- layer of (100)-oriented o-Hf0.5Zr0.5O2 with an amorphous Al2O3 underlayer, O atom (bonded to 2 Al at 1.84 to 1.99 Å, 1 Zr at 2.13 Å and 1 Hf at 2.25 Å; at the interface) in a stack: r²SCAN ΔSCF on HSE06 geometries (remark: atoms' shifts narrowly missed their lab check; one small model of the interface; the alloy is an ordered stand-in) ΔE_B(O 1s) relative to the average in the orthorhombic Hf0.5Zr0.5O2 interior 0.96 eV
- sandwich of non-crystalline Al2O3 between molybdenum (110) slabs enriched in oxygen by 6.2 atoms per nm², O atom (bonded to 2 Al at 1.75 to 1.83 Å and 1 Mo at 2.17 Å; bonded to the added Mo; 3.7 Å into the amorphous Al2O3 from the electrode's outer plane) at Mo on Al's site (1.9 Å into the amorphous Al2O3 from the electrode's outer plane) in a stack: r²SCAN ΔSCF (remark: atoms' shifts narrowly missed their lab check; one small model of the interface; the stack has a lower, rebuilt form; includes a wider rearrangement of the stack) change in the same atom's O 1s binding energy on introducing the defect -1.15 eV
- H-terminated Si(100)-(2×1) (one H per dimer atom), O atom (in C3CoNO4; bonded to N, and to Si of the surface) of reacted Co(CO)3(NO) (inserted into a surface Si-Si bond), coverage 0.85 per nm²: r²SCAN ΔSCF on r²SCAN+rVV10 geometries (remark: not checked against measurements; other products may be lower; less sure, as electrons probably drifted into a level that the hole pulls down) O 1s core-level shift (CLS) from the line of O bound to N in gas-phase Co(CO)3(NO) -3.76 eV, electronic relaxation part of the oxygen 1s XPS shift, referenced to O attached to N in Co(CO)3(NO) vapour -1.54 eV
- monoclinic ZrO2(010) between TiN(001) electrodes with 5.5 more O per nm², O atom (bonded to 1 Ti at 1.77 Å and 1 Zr at 1.99 Å with an angle of 143°; 3.9 Å from the defect's centre; 1.8 Å into the monoclinic ZrO2(010) from the electrode's outer plane) at Al on Zr's site (3.4 Å into the monoclinic ZrO2(010) from the electrode's outer plane) in a stack: PBEsol ΔSCF on r²SCAN geometries (remark: atoms' shifts narrowly missed their lab check; one small model of the interface; includes a wider rearrangement of the stack; atoms move off their sites) change in the same atom's O 1s binding energy on introducing the defect -0.63 eV, O 1s core-level shift in the initial-state approximation, with respect to the same atom in the absence of the defect -0.42 eV, final-state term of ΔE_B(O 1s) relative to the same atom in the defect-free model -0.21 eV
- amorphous ternary oxide containing indium and gallium in a mole ratio of 3 to 1, O atom (of a hydroxyl; neighbours Ga at 1.93 Å (which has 4 O), In at 2.23 Å (6 O); H at 0.980 Å; 0.98 Å from the defect) at interstitial H (charge +1; as a hydroxyl; nearest metals Ga at 2.5 Å, In at 2.7 Å, Ga at 2.9 Å, Ga at 3.2 Å and In at 3.2 Å): r²SCAN ΔSCF (remark: a learned potential made the glass; without the cell's charged background, about 0.2 eV higher per unit of positive charge) ΔE_B(O 1s) with respect to the pristine-film O average 2.11 eV
- amorphous 4:2:3 indium-gallium-zinc oxide, O atom (of a hydroxyl; neighbours In at 2.14 Å (which has 6 O), In at 2.20 Å (6 O); H at 0.983 Å; 0.98 Å from the defect) at interstitial H (charge -1; as a hydroxyl; nearest metals Zn at 2.5 Å, In at 2.5 Å, In at 2.5 Å, In at 2.7 Å and Zn at 2.9 Å): LAK ΔSCF on r²SCAN geometries (remark: a learned potential made the glass; it may ionize in a larger cell; metals trap two of the electrons, and in HSE06 such forms are almost never as stable as charge +1; without the cell's charged background, about 0.2 eV higher per unit of positive charge) ΔE_B(O 1s) with respect to the pristine-film O average 1.32 eV
- monoclinic zirconium oxide, Li replacing Zr, charge -3, atom: O with 2 Zr at 1.97 to 2.05 Å and 1 Li at 2.02 Å, 2.0 Å from the defect: HSE06 ΔSCF on r²SCAN geometries (remark: such values missed their lab check) O 1s core-level shift relative to the same site in the perfect crystal -1.20 eV, O 1s core-level binding energy shift relative to the average over O sites in the perfect crystal -1.45 eV
- amorphous ternary oxide containing gallium and zinc in a mole ratio of 1 to 5, O atom (neighbours Zn at 1.90 Å (which has 4 O), Zn at 1.94 Å (3 O), Zn at 2.01 Å (4 O), Zn at 2.06 Å (3 O); 2.82 Å from the defect) at an O vacancy (charge 0; the missing O was bonded to 4 Zn; nearest metals Zn at 1.5 Å, Zn at 1.7 Å, Zn at 2.0 Å, Zn at 2.1 Å and Zn at 2.8 Å): r²SCAN ΔSCF (remark: not checked against measurements; a learned potential made the glass) ΔE_B(O 1s) with respect to the pristine-film O average -0.22 eV
- amorphous In-Ga oxide (In:Ga = 1:1), O atom (of a hydroxyl; neighbours Ga at 1.90 Å (which has 4 O), Ga at 1.90 Å (4 O); H at 1.002 Å; 1.0 Å from the defect) at an O vacancy holding two H (charge +2; as one H on metal and a hydroxyl; the missing O was bonded to 1 In and 2 Ga; nearest metals In at 2.0 Å, Ga at 2.2 Å, Ga at 2.2 Å, Ga at 3.2 Å and In at 3.3 Å): HSE06 ΔSCF on r²SCAN geometries (remark: a learned potential made the glass; the structure isn't a minimum in HSE06; without the cell's charged background, about 0.2 eV higher per unit of positive charge) ΔE_B(O 1s) with respect to the pristine-film O average 1.67 eV
- 4H-SiC(0001)/Al2O3 interface structure, O atom (bonded to 2 Al at 1.74 to 1.79 Å with an angle of 114°; 3.1 Å into the amorphous Al2O3 from the interface at the Si face (0001) of 4H-SiC) in a stack: HSE06 ΔSCF (remark: atoms' shifts narrowly missed their lab check; one small model of the interface) O 1s BE shift (reference: mean peak position inside the amorphous Al2O3 film) -1.40 eV
- amorphous 1:4:1 indium-gallium-zinc oxide, O atom (of those within 4 Å) whose 1s level changes most at an O vacancy holding one H (charge +1): LAK ΔSCF on r²SCAN geometries (remark: not checked against measurements; a learned potential made the glass; without the cell's charged background, about 0.2 eV higher per unit of positive charge; some sites include a lasting rearrangement of the glass) avg. ΔBE(O 1s) (6 sites, vs. mean O BE of the defect-free film) 0.41 eV, ΔBE(O 1s) relative to the O mean in the defect-free film (min of 6 sites) -0.28 eV, O 1s core-level binding energy shift relative to the O average in the defect-free film (maximum over 6 sites) 1.00 eV
- amorphous InGaZnO4 (a-InGaZnO4), O atom (neighbours In at 2.05 Å (which has 5 O), In at 2.09 Å (6 O), In at 2.16 Å (6 O); 2.6 Å from the defect) at interstitial H (charge -1; as H on metal; nearest metals In at 1.7 Å, Ga at 2.4 Å, In at 2.6 Å, In at 3.1 Å and In at 3.2 Å): r²SCAN ΔSCF (remark: not checked against measurements; a learned potential made the glass; usually not the lowest form at this charge; without the cell's charged background, about 0.2 eV higher per unit of positive charge) ΔE_B(O 1s) with respect to the pristine-film O average -0.55 eV